Relaxed structures from a DFT study of these cases:
- cleavage on the (10-10) plane of ZrB2 (P6/mmm); AlB2-type structure
- the (10-10) surface of ZrB2 (P6/mmm); AlB2-type structure

They can include metastable forms, forms that only their symmetry keeps from distorting, and reference structures, such as a clean host or a free molecule. Many lattices were held, and may come from another functional. Learned potentials proposed many of the starting structures, and made any amorphous part.

A slab (12 B and 6 Zr atoms), relaxed in r2SCAN with the first 4 atoms held:
18
Lattice="3.1676 0 0 0 3.5515 0 0 0 28" pbc="T T F"
Zr 1.584 0 12.651
B 0 1.776 13.565
B 1.584 1.776 14.48
Zr 0 0 15.394
B 0 1.776 6.387
Zr 1.584 0 7.027
B 0 1.776 8.095
B 1.584 1.776 8.983
Zr 0 0 9.904
B 1.584 1.776 10.818
B 0 1.776 11.73
B 1.584 1.776 16.315
B 0 1.776 17.227
Zr 1.584 0 18.141
B 0 1.776 19.062
B 1.584 1.776 19.951
Zr 0 0 21.018
B 1.584 1.776 21.658

A slab (12 B and 6 Zr atoms), relaxed in r2SCAN with the first 4 atoms held:
18
Lattice="3.1676 0 0 0 3.5515 0 0 0 28" pbc="T T F"
B 0.001 1.776 12.651
B 1.585 1.776 13.565
Zr 0.001 0 14.48
B 1.585 1.776 15.394
Zr 1.585 0 6.305
B 0.001 1.776 7.16
B 1.585 1.776 8.057
Zr 0.001 0 8.981
B 1.585 1.776 9.919
B 0.001 1.776 10.825
Zr 1.585 0 11.732
B 0.001 1.776 16.307
Zr 1.585 0 17.216
B 0.001 1.776 18.142
B 1.585 1.776 19.051
Zr 0.001 0 19.947
B 1.585 1.776 20.958
B 0.001 1.776 21.481

A slab (24 B and 12 Zr atoms), relaxed in r2SCAN with the first 8 atoms held:
36
Lattice="3.1676 0 0 0 7.1029 0 0 0 28" pbc="T T F"
B 0 1.776 12.651
B 0 5.327 12.651
B 1.584 1.776 13.565
B 1.584 5.327 13.565
Zr 0 0 14.48
Zr 0 3.551 14.48
B 1.584 1.776 15.394
B 1.584 5.327 15.394
Zr 1.584 0 6.308
Zr 1.584 3.551 6.308
B 0 1.776 7.161
B 0 5.327 7.161
B 1.584 1.776 8.058
B 1.584 5.327 8.058
Zr 0 0 8.982
Zr 0 3.551 8.982
B 1.584 1.776 9.921
B 1.584 5.327 9.921
B 0 1.776 10.826
B 0 5.327 10.826
Zr 1.584 0 11.731
Zr 1.584 3.551 11.731
B 0 1.776 16.307
B 0 5.327 16.307
Zr 1.584 0 17.215
Zr 1.584 3.551 17.215
B 0 1.776 18.141
B 0 5.327 18.141
B 1.584 1.776 19.05
B 1.584 5.327 19.05
Zr 0 0 19.946
Zr 0 3.551 19.946
B 1.584 1.776 20.957
B 1.584 5.327 20.957
B 0 1.776 21.48
B 0 5.327 21.48

A slab (24 B and 12 Zr atoms), relaxed in r2SCAN with the first 8 atoms held:
36
Lattice="3.1676 0 0 0 7.1029 0 0 0 29.9" pbc="T T F"
Zr 0 3.551 13.566
Zr 0 7.102 13.566
B 1.584 1.775 14.481
B 1.584 5.326 14.481
B 0 1.775 15.395
B 0 5.326 15.395
Zr 1.584 3.551 16.309
Zr 1.584 7.102 16.309
B 0 5.326 6.578
B 1.584 5.326 7.084
Zr 0 0.002 8.1
Zr 0 3.548 8.1
B 1.584 1.775 9.019
B 1.584 5.326 8.98
B 0 1.775 9.897
B 0 5.326 9.885
Zr 1.584 0.003 10.823
Zr 1.584 3.547 10.823
B 0 1.775 11.747
B 0 5.326 11.735
B 1.584 5.326 12.649
B 1.584 1.775 12.652
B 0 1.775 17.227
B 0 5.326 17.224
B 1.584 1.775 18.141
B 1.584 5.326 18.128
Zr 0 3.554 19.052
Zr 0 7.099 19.052
B 1.584 1.775 19.99
B 1.584 5.326 19.979
B 0 1.775 20.895
B 0 5.326 20.857
Zr 1.584 3.553 21.775
Zr 1.584 7.099 21.775
B 0 1.775 22.791
B 1.584 1.775 23.298

A slab (24 B and 12 Zr atoms), relaxed in r2SCAN with the first 8 atoms held:
36
Lattice="0 3.5515 0 -6.3353 0 0 0 0 28" pbc="T T F"
B -3.168 1.776 12.651
B 0 1.776 12.651
B -4.751 1.776 13.565
B -1.584 1.776 13.565
Zr -3.168 0 14.48
Zr 0 0 14.48
B -4.751 1.776 15.394
B -1.584 1.776 15.394
Zr -4.751 0 6.308
Zr -1.584 0 6.308
B -3.168 1.776 7.161
B 0 1.776 7.161
B -4.751 1.776 8.058
B -1.584 1.776 8.058
Zr -3.168 0 8.982
Zr 0 0 8.982
B -4.751 1.776 9.921
B -1.584 1.776 9.921
B -3.168 1.776 10.826
B 0 1.776 10.826
Zr -4.751 0 11.731
Zr -1.584 0 11.731
B -3.168 1.776 16.307
B 0 1.776 16.307
Zr -4.751 0 17.215
Zr -1.584 0 17.215
B -3.168 1.776 18.141
B 0 1.776 18.141
B -4.751 1.776 19.05
B -1.584 1.776 19.05
Zr -3.168 0 19.946
Zr 0 0 19.946
B -4.751 1.776 20.957
B -1.584 1.776 20.957
B -3.168 1.776 21.48
B 0 1.776 21.48

A slab (24 B and 12 Zr atoms), relaxed in r2SCAN with the first 10 atoms held:
36
Lattice="0 3.5515 0 -6.3353 0 0 0 0 29" pbc="T T F"
Zr -4.751 0 12.651
Zr -1.584 0 12.651
B -3.168 1.776 13.565
B 0 1.776 13.565
B -4.751 1.776 14.48
B -1.584 1.776 14.48
Zr -3.168 0 15.394
Zr 0 0 15.394
B -4.751 1.776 16.309
B -1.584 1.776 16.309
B 0 1.776 6.409
Zr -4.801 0 7.079
Zr -1.535 0 7.079
B -3.168 1.776 8.069
B 0 1.776 8.103
B -4.736 1.776 8.973
B -1.599 1.776 8.973
Zr -3.168 0 9.877
Zr 0 0 9.897
B -4.747 1.776 10.824
B -1.589 1.776 10.824
B -3.168 1.776 11.734
B 0 1.776 11.732
B -3.168 1.776 17.229
B 0 1.776 17.221
Zr -4.741 0 18.137
Zr -1.594 0 18.137
B 0 1.776 19.015
B -3.168 1.776 19.09
B -4.733 1.776 19.973
B -1.603 1.776 19.973
Zr 0 0 20.833
Zr -3.168 0 21.032
B -4.871 1.776 21.726
B -1.465 1.776 21.726
B 0 1.776 22.362

A slab (24 B and 12 Zr atoms, net moment 0.7 μB), relaxed in r2SCAN with the first 8 atoms held:
36
Lattice="3.1676 0 0 0 7.1029 0 0 0 29.9" pbc="T T F"
Zr 0 3.551 13.566
Zr 0 7.102 13.566
B 1.584 1.775 14.481
B 1.584 5.326 14.481
B 0 1.775 15.395
B 0 5.326 15.395
Zr 1.584 3.551 16.309
Zr 1.584 7.102 16.309
B 0 5.326 6.568
B 1.584 5.326 7.085
Zr 0 0.002 8.1
Zr 0 3.548 8.1
B 1.584 1.775 9.017
B 1.584 5.326 8.981
B 0 1.775 9.896
B 0 5.326 9.885
Zr 1.584 0.005 10.824
Zr 1.584 3.545 10.824
B 0 1.775 11.747
B 0 5.326 11.735
B 1.584 5.326 12.648
B 1.584 1.775 12.652
B 0 1.775 17.227
B 0 5.326 17.223
B 1.584 1.775 18.14
B 1.584 5.326 18.128
Zr 0 3.556 19.051
Zr 0 7.097 19.051
B 1.584 1.775 19.991
B 1.584 5.326 19.979
B 0 1.775 20.895
B 0 5.326 20.858
Zr 1.584 3.553 21.775
Zr 1.584 7.1 21.775
B 0 1.775 22.791
B 1.584 1.775 23.308
